Calculations on an O atom (in C5CrO5; bonded to C; 5.4 Å above the adsorbate-free surface's top heavy atom) of the adsorbed product of the step Cr(CO)6 → Cr(CO)5* + CO on hydroxylated α-Al2O3(0001), with 15.3 bridging OH per nm² (coverage 0.73 per nm²) with r2SCAN ΔSCF on r2SCAN+rVV10 geometries (remark: not checked against measurements; the product may have lower forms) yield an E_B(O 1s) − E_B(O 1s, O bonded to C in Cr(CO)₆ gas) of -2.55 eV, an O 1s BE shift, initial-state part (reference: O bonded to C in gas-phase Cr(CO)₆) of -1.80 eV and a core-hole screening part of the O 1s CLS relative to O bonded to C in an isolated Cr(CO)₆ molecule of -0.75 eV.

With HSE06 ΔSCF, we obtain for a Ga atom (bonded to 4 O at 1.84 to 1.87 Å; 2.4 Å from the defect's centre; 2.3 Å into the amorphous InGa3Zn2O8 from the interface) at an O vacancy with added H (charge +3; 4.2 Å into the amorphous InGa3Zn2O8 from the interface) in a stack of amorphous HfO₂ film on amorphous InGa₃Zn₂O₈ (remark: atoms' shifts narrowly missed their lab check; one small model of the interface; includes a wider rearrangement of the stack; atoms move off their sites; the passivant doesn't stay bonded at the defect) a Ga 2p core-electron binding energy shift (ΔCEBE), zeroed at the interior average of the amorphous InGa₃Zn₂O₈ film without the defect of 1.10 eV.

With harmonic transition-state theory on optB88-vdW//rev-vdW-DF2, we obtain for the reaction CH₃CH* + O* → CH₂CH* + OH* on the Ir(100) surface (remark: the same calculation in rev-vdW-DF2 missed its lab check on barriers) a log10 of the site-normalized forward rate constant in s⁻¹ at unit coverages, 200 °C of 4.3, a log10 of the site-normalized forward rate constant in s⁻¹ at unit coverages, 300 °C of 5.7, a log10 of the site-normalized forward rate constant in s⁻¹ at unit coverages, 400 °C of 6.7 and a log10 of the site-normalized backward rate constant in s⁻¹ at unit coverages, 300 °C of 2.4.

With HSE06, we obtain for a Si dangling bond (back-bonded to one Ge, one O and one Si) with added Cl near the interface between HfO₂/SiO₂ and Si₀.₅Ge₀.₅(001) strained to the Si lattice (0.4 Å into Si₀.₅Ge₀.₅ from interface 4, bottom Si₀.₅Ge₀.₅ (001) face / SiO₂) (remark: one site in one model; the site was built around H, so may be tight; a lower structure may be missing; not checked against measurements) a defect passivation energy with a reservoir of Cl₂ molecules and a mid-gap Fermi level in Si₀.₅Ge₀.₅ (negative for an exothermic reaction) of -3.05 eV and a reaction energy for defect + HCl → passivated defect + 1/2 H₂ (negative if exothermic), Fermi level at midgap of Si₀.₅Ge₀.₅ of -2.07 eV.

Calculations on SiH₃(NiPr₂)/In₀.₅Ga₀.₅As(110), clean surface (0.69 intact molecules per nm²) with r2SCAN+rVV10 (remark: the alloy is an ordered stand-in) yield a deformation energy of the surface of 0.04 eV, an adsorbate contribution to the deformation energy of 0.06 eV, an adsorbate-slab interaction energy, excluding deformation energies of -0.92 eV and a nonlocal correlation contribution to the adsorption energy (dispersion) of -0.39 eV.

Calculations on the reaction AlCpCl* → Al(Cp)* + Cl* on Al/Cu-terminated θ-CuAl2(101) with r2SCAN+rVV10//rev-vdW-DF2 (remark: this method puts whole depositions too far uphill) yield a reaction energy for separately adsorbed reactants and products of -0.16 eV.

With r2SCAN+rVV10, we obtain for polar o-phase HfO₂ (Pca2_1) doped with La on 6.25% of cation sites, with 1.56% of the O sites vacant for charge compensation and a further 1.56% vacant uncompensated (zero external stress, single Hf₃₀La₂O₆₂ SQS cell, concerted ferroelectric switching by O migration across the cation layers via Pbcm) (remark: this method missed its lab check; an electronic state is unsure; real films switch at far lower fields) an intrinsic coercive field from the maximum slope of the switching path, forward of 17.7 MV/cm and an E_c,int from the path's maximum slope, backward direction of 18.2 MV/cm.

With harmonic transition-state theory on RPBE//rev-vdW-DF2, we obtain for the reaction Ta((CH3)3CN)(N(CH3)2)2(NH)* + H* → Ta((CH3)3CN)(N(CH3)2)(NH)* + HN(CH3)2* on N-terminated ε-TaN(10-11) a log10 of the site-normalized forward rate constant in s⁻¹ at unit coverages, 200 °C of -13.3, a log10 of the site-normalized forward rate constant in s⁻¹ at unit coverages, 300 °C of -8.8, a log10 of the site-normalized forward rate constant in s⁻¹ at unit coverages, 400 °C of -5.6 and a log10 of the site-normalized backward rate constant in s⁻¹ at unit coverages, 300 °C of -14.9.

With r2SCAN on HSE06 geometries, we obtain for substitutional sulfur adjacent to substitutional sulfur in diamond (C) (charge -1, spin 1/2, about Cs symmetry, nucleus: C with 4 C at 1.48 to 1.56 Å, 2.43 Å from the atom with the most spin, mean of 2 alike) a local spin population from Voronoi analysis of 0.014 electrons.

With r2SCAN ΔSCF on r2SCAN+rVV10 geometries, we obtain for an O atom (in a molecule with no bond to the surface; bonded to C and Si; one of 4 alike) of intact adsorbed Si(OEt)4 on α-cristobalite SiO2(101) with 2.4 OSiMe3 and 2.4 OH per nm² (coverage 0.61 per nm²) (remark: its lab check passed, but had no case like this; one of several forms of this termination) an O 1s core ionization energy (relative to the vacuum level of the surface with no adsorbate, calibrated using one experimental peak) of 537.24 eV, an O 1s CLS relative to the substrate component of -0.03 eV, an O 1s CLS in the initial-state approximation, relative to the substrate peak of -0.06 eV and an O 1s XPS shift due to final-state effects, measured from the substrate's own peak of 0.03 eV.

Calculations on an isolated W adatom on Cu(100) whose top layer contains Ga at a fraction of 1/4 with r2SCAN+rVV10 (remark: the adatom is metastable, as it's lower once it enters or rearranges the surface; functionals disagree on its spin; the added element's arrangement is assumed) yield a d_min(adatom–Cu) at the lowest-energy adsorption site of 2.50 Å, a vertical distance above the outermost atom of the clean surface, at the minimum-energy site of 1.66 Å, a Bader charge at the most stable site of 0.21 e and an absolute value of the Hirshfeld-projected spin moment on the adatom, most stable site of 3.18 μB.

With TASK, we obtain for an As vacancy with 2 added F near the interface of Al₂O₃ on As-terminated GaAs(001) (d = 0.7 Å into GaAs, interface 1: upper As-term. GaAs(001)/Al₂O₃) (remark: one site in one model; includes a wider rearrangement of the stack; the defect moves or rebonds away from this site; the same calculation in HSE06 missed its lab check) a thermodynamic charge transition level ε(+1/-1) referenced to the GaAs valence band maximum of 0.78 eV.